Computed values

rhombohedral VHfTaS6 in R3 | GAM | magnetic moment: 0.22 Bohr magnetons per atom
orthorhombic Pb4Ge3Sn in Cmm2 | AM05 | DOS near EF (about ±0.2 eV): 0.250 states/eV per atom
orthorhombic Ir5Pt in Cmmm | SevenNet-l3i5 (machine-learned potential) | volume per atom: 14.8 A^3/atom
orthorhombic MgCdZn2O4 in Cmmm | DFT (LDA) (remark: doubtful) | hole eff. mass (directional harmonic avg.): 0.813 m₀
triclinic C6H5BrN2 in P-1, at 4 GPa | rVV10 (remark: doubtful) | hole eff. mass (directional harmonic avg.): 5.574 m₀
tetragonal CuTl5 in P4/mmm, on the lattice of CuIn5 | DFT (r2SCAN) (remark: doubtful) | DOS near EF (about ±0.2 eV): 0.392 states/eV per atom
orthorhombic AgPS3 in Immm | DFT-PBEsol (remark: doubtful: it relaxed to a cell whose proportions differ from the given one's by over 8%) | hole eff. mass (directional harmonic avg.): 1.059 m₀ | median optical transition energy: 5.433 eV
chalcopyrite CuInS2, +1% uniaxial strain along [100] | DFT-PBEsol | lattice parameter c: 11.01 Å | mass per unit volume: 4.835 g/cm3 | mean nearest-neighbour distance: 2.336 Å | shortest center-to-vertex distance in the Cu coordination polyhedron: 2.285 Å | maximum distance from Cu to its first-shell neighbors: 2.286 Å | average transverse strain: -0.398 % [expt.: unstrained CuInS2 (I-42d): a = 5.523, c = 11.12 Å; unstrained CuInS2 (roquesite, I-42d): density = 4.74 g/cm³ (X-ray density)]
hexagonal La3RhCd3Sn2 in P-62m, on the lattice of La3RhIn3Sn2 | DFT (r2SCAN) | mean nearest-neighbour distance: 2.974 Å | mean distance between the cadmium site and the 6 closest atoms: 3.030 Å
trigonal BaTiSe3 in P3m1, +1.5% shear strain between [0001] and [11-20] | DFT-PBEsol (remark: doubtful) | total (electronic + ionic) dielectric constant: 25.1
tetragonal La2Ir3CuZn4 in P-4m2 | DFT-PBEsol | compression modulus: 123 GPa
monoclinic HgZn4S2Te3 in Cm, -2.25% biaxial strain in the (001) plane, other dimensions held | hybrid DFT (HSE06) | computed smallest valence-to-conduction band gap at the same k-point: 1.586 eV | energy relative to the unstrained structure: 11.35 meV atom⁻¹ | ⟨σ∥⟩ (tension positive): -3.086 GPa
Ti2SiGe in C2/m, +1% biaxial strain in the (100) plane, other dimensions held | PET-OMat-S (machine-learned potential) | energy relative to the unstrained structure: 2.460 meV atom⁻¹ | ⟨σ∥⟩ (tension positive): 2.440 GPa
rhombohedral LiGe2 in R-3m, +3% uniaxial strain along [0001] | DFT-PBEsol | volume per atom: 19.4 A^3/atom
tetragonal ZnSnO3 in P4/mbm | rigid-ion Morse (force field) | elastic constant C44: 28.60 GPa | Poisson's ratio (Voigt–Reuss–Hill average): 0.330 | polycrystalline longitudinal sound velocity: 6.012 km/s | transverse acoustic velocity vT in polycrystalline form: 3.031 km/s | Debye temperature from elastic wave velocities: 442.5 K
tetragonal CuInGa4Se8 in P-42m | DFT-PBEsol (remark: doubtful) | hole eff. mass (directional harmonic avg.): 0.972 m₀
hexagonal MoTaS4 in P-6m2, -1.5% uniaxial strain along [0001] | rev-vdW-DF2 | DOS near EF (about ±0.2 eV): 0.411 states/eV per atom
Bi2Te3 in Fdd2 | HSE12 | computed smallest valence-to-conduction band gap at the same k-point: 0.892 eV [expt.: Bi2Te3 (R-3m): smallest direct gap = 0.18 eV]
trigonal Hf2NiCu3AlGa in P3m1, +1.5% biaxial strain in the (0001) plane | vdW-DF-cx | DOS near EF (about ±0.4 eV): 0.434 states/eV per atom
cubic MnAgCuAl in F-43m, +1% biaxial strain in the (001) plane | MACE-MPA-0 (machine-learned potential) | volume per atom: 14.9 A^3/atom
monoclinic Ge2C3 in C2/m | DFT-PBEsol | volume per atom: 10.7 A^3/atom
Si5GeC4 in Imm2, +1% uniaxial strain along [100] | DFT (r2SCAN) | a: 3.190 Å | length of lattice vector b: 16.42 Å | lattice parameter c: 4.581 Å | mass per unit volume: 3.613 g/cm3 | mean nearest-neighbour distance: 1.945 Å | shortest center-to-vertex distance in the C coordination polyhedron: 1.891 Å
orthorhombic Pd2AgAuZn in Cmcm | r²SCAN+SOC | volume per atom: 15.4 A^3/atom
CaCd2SSe2 in Imm2 | BEEF-vdW | computed band gap: 1.31 eV